Computed values

With r²SCAN+rVV10, we obtain for the NaBr(110)/Cu2O(110) interface a smallest cross-interface atomic separation of 2.25 Å and an interfacial dipole shift of -1.06 eV.

With r²SCAN+rVV10, we obtain for I-43d Y2C3(100) on F-43m ZnS(100) a smallest cross-interface atomic separation of 2.03 Å and an interfacial dipole shift of -1.42 eV.

With r²SCAN+rVV10, we obtain for the IrO2(100)/AlGaN2(100) [wurtzite (11-20)] interface a smallest cross-interface atomic separation of 1.51 Å and an interfacial dipole shift of 1.60 eV.

With r²SCAN+rVV10, we obtain for the ScSb(100)/NaBr(100) interface, coincidence cell 2 a smallest cross-interface atomic separation of 2.95 Å and an interfacial dipole shift of 0.576 eV.

With r²SCAN+rVV10, we obtain for Fm-3m Rb2O(111) on P3221 SiO2(10-10) a smallest cross-interface atomic separation of 2.79 Å.

Calculations on the NbGa3(001)/CaO(100) interface with r²SCAN+rVV10 yield a smallest cross-interface atomic separation of 2.08 Å and an interfacial dipole shift of 1.87 eV.

Calculations on P-3m1 Ta2C(01-11) on F-43m ZnS(110) with r²SCAN+rVV10 yield a smallest cross-interface atomic separation of 2.13 Å and an interfacial dipole shift of 0.189 eV.

With r²SCAN+rVV10, we obtain for the AuSn(0001)/hexagonal BN(0001) interface a smallest cross-interface atomic separation of 3.05 Å and an interfacial dipole shift of 0.797 eV.

With r²SCAN+rVV10, we obtain for the TiAl3(101)/LiNbO2(0001) interface a smallest cross-interface atomic separation of 2.80 Å and an interfacial dipole shift of 2.90 eV.

Calculations on the Au(111)/CaNb2O4(010) interface with r²SCAN+rVV10 yield a smallest cross-interface atomic separation of 3.07 Å and an interfacial dipole shift of 2.93 eV.

Calculations on P4/mmm Ba2Nb5O9(001) on Fd-3m C(110), fit 3 with r²SCAN+rVV10 yield a smallest cross-interface atomic separation of 2.14 Å.

Calculations on the Zr2Se(100)/Xe(111) interface with r²SCAN+rVV10 yield a smallest cross-interface atomic separation of 3.35 Å and an interfacial dipole shift of 0.452 eV.

Calculations on the LaGa2(0001)/AlN(11-20) interface with r²SCAN+rVV10 yield a smallest cross-interface atomic separation of 2.38 Å and an interfacial dipole shift of -0.458 eV.

With r²SCAN+rVV10, we obtain for the TaS2(0001)/cubic ZnS(100) interface a smallest cross-interface atomic separation of 2.48 Å and an interfacial dipole shift of 0.223 eV.

With r²SCAN+rVV10, we obtain for the Ag(111)/NaMgF3(101) interface a smallest cross-interface atomic separation of 2.57 Å and an interfacial dipole shift of 0.664 eV.

With r²SCAN+rVV10, we obtain for the HgIn(01-12)/K2Te(111) interface a smallest cross-interface atomic separation of 3.23 Å and an interfacial dipole shift of 2.12 eV.

Calculations on the TaO2(110)/hexagonal CdS(10-10) interface with r²SCAN+rVV10 yield a smallest cross-interface atomic separation of 2.24 Å and an interfacial dipole shift of 0.379 eV.

Calculations on the YGe(010)/MgCl2(0001) interface, coincidence cell 2 with r²SCAN+rVV10 yield a smallest cross-interface atomic separation of 3.11 Å and an interfacial dipole shift of 0.696 eV.

With r²SCAN+rVV10, we obtain for the TiSi(210)/ZnO(10-10) interface a smallest cross-interface atomic separation of 1.77 Å and an interfacial dipole shift of -0.0500 eV.

With r²SCAN+rVV10, we obtain for Cmcm LaRh(010) on Pm-3m BaSnO3(100) a smallest cross-interface atomic separation of 2.70 Å and an interfacial dipole shift of -0.914 eV.

With r²SCAN+rVV10, we obtain for the cubic C(110)/CdCN2(01-12) interface, coincidence cell 2 a smallest cross-interface atomic separation of 1.48 Å.

Calculations on the SiTe2(0001)/hexagonal BN(0001) interface with r²SCAN+rVV10 yield a smallest cross-interface atomic separation of 3.61 Å and an interfacial dipole shift of 0.276 eV.

With r²SCAN+rVV10, we obtain for the NdMg2(111)/hexagonal GaN(10-10) interface a smallest cross-interface atomic separation of 2.61 Å and an interfacial dipole shift of -0.620 eV.

Calculations on Pnma ZrPtGe(100) on Pnma CaTiO3(010) with r²SCAN+rVV10 yield a smallest cross-interface atomic separation of 2.08 Å and an interfacial dipole shift of -0.338 eV.